Computed values

trigonal InB$_5$AsSb$_5$ (space group P3m1, No. 156) | WC | electronic density of states near the Fermi level (within about 0.4 eV) 0.102 states/eV per atom
triclinic C$_{16}$H$_{10}$O$_4$S$_{10}$ (space group P-1, No. 2), pressure: 2 GPa | PET-MAD-S 1.6+D3(BJ) (machine-learned potential) | lowest zone-center optical phonon frequency (negative if imaginary) 36.70 cm^-1
Sc4Pd3Zn (space group P4/mmm) | BEEF-vdW | V/N 18.5 Å³/atom
K3In2Br5 (space group I4/mmm), -3.6% biaxial strain in the (100) plane | HSE06 | calculated E$_{gap}$ 2.01 eV
hexagonal W$_3$GaC$_2$ (space group P6$_3$/mmc, No. 194) | HSEsol | electronic density of states near the Fermi level (within about 0.4 eV) 0.474 states/eV per atom
orthorhombic PtPd$_3$Ni$_2$Si$_3$ (space group Amm2, No. 38), (001) plane strained biaxially by +1.5% | LDA | electronic density of states near the Fermi level (within about 0.2 eV) 0.254 states/eV per atom
Cu8SF6 (space group R-3) | PET-MAD-S 1.6+D3(BJ) (machine-learned potential) (remark: doubtful: it relaxed to a cell whose proportions differ from the given one's by over 8%) | V/N 11.9 Å³/atom
CaAgZnSi2 (space group C2) | r2SCAN | V/N 18.4 Å³/atom
orthorhombic TiMo (space group Pmmn, No. 59) | PBEsol | lattice parameter a 3.135 Å | unit-cell edge length b 4.428 Å | cell parameter along the c axis 9.033 Å | mass per unit volume 7.619 g/cc | mean nearest-neighbour distance 2.655 Å
tetragonal Pt$_7$AlGe$_2$ (space group I4/mmm, No. 139) | PET-OMat-S (machine-learned potential) | V/N 16.3 Å³/atom
cubic MoPt$_{12}$ (space group Im-3, No. 204) | PET-OMat-S (machine-learned potential) | lowest zone-center optical phonon frequency (negative if imaginary) 51.90 cm^-1
tetragonal VPd (space group P4/mmm, No. 123) | SCAN | calculated E$_{gap}$ 0.00 eV
tetragonal TiVO$_4$ (space group I4$_1$md, No. 109) | PBEsol | net spin moment 0.17 Bohr magnetons per atom
hexagonal Ni$_7$Pt$_2$ (space group P-62m, No. 189) | EAM (force field) | single-crystal elastic constant C44 20.39 GPa | VRH Poisson's ratio 0.394 | v$_L$ (polycrystal) 4.309 km/s | shear sound speed (polycrystalline) 1.804 km/s | Debye temperature from elastic constants 268.7 K
trigonal Sb$_2$Ga$_2$SSe$_5$ (space group P-3m1, No. 164), uniaxial strain ∥ [11-20]: +0.5% | rev-vdW-DF2 | electronic density of states near the Fermi level (within about 0.2 eV) 0.181 states/eV per atom | E$_{strain}$ 0.129 meV/atom | σ$_{uniaxial}$ (tensile > 0) 0.362 GPa
triclinic C$_2$H$_9$N$_5$S$_7$ (space group P-1, No. 2) | rVV10 (remark: without LO-TO splitting) | highest optical phonon frequency at Γ 3395 cm^-1
tetragonal FeRh$_2$Ga$_3$ (space group P4/mmm, No. 123) | PBEsol | mass per unit volume 10.21 g/cc | mean nearest-neighbour distance 2.523 Å | lattice parameter a 2.946 Å | cell parameter along the c axis 8.822 Å | Rh-site bond length averaged over the 8 nearest neighbours 2.588 Å
hexagonal ScPd$_6$Si$_2$ (space group P-62m, No. 189) | PET-MAD-S 1.6 (machine-learned potential) | B$_0$ 152 GPa
Nb2VC (space group P63/mmc) | r2SCAN | V/N 14.5 Å³/atom
rhombohedral Co$_4$NiCu$_3$ (space group R-3m, No. 166), (10-10) plane strained biaxially by +1% | EAM (force field) | E$_{strain}$ 1.802 meV/atom | average in-plane stress (σ$_{xx}$ + σ$_{yy}$)/2 (tensile > 0) 2.487 GPa
MgSc2Zr (space group P4/mmm) | r2SCAN | V/N 23.8 Å³/atom
C6N6O3 (space group P21/c) | HSEsol | calculated E$_{gap}$ 5.02 eV
TeP2O6F2 (space group P-3) | rev-vdW-DF2 | V/N 14.4 Å³/atom
HfPt2S2Se4 (space group P3m1) | LDA (remark: doubtful: it includes the strain energy of another functional's geometry) | ΔE$_f$ -0.78 eV per atom